Simulation summary

Zr2V3Si4 (P21/c), (100) surface
functional: RPBE
remark: on (100), C next to Si, V and Zr, O to V and Zr
barrier to splitting gaseous CO in RPBE: 0.13 eV

ScNi$_{4}$Sn (F$\bar{4}$3m), (111) slab
functional: RPBE
remark: on the Sn side of (111), next to Ni and Sc
barrier to splitting gaseous CO in RPBE: 1.03 eV
transition-state energy for splitting CO in RPBE: 1.03 eV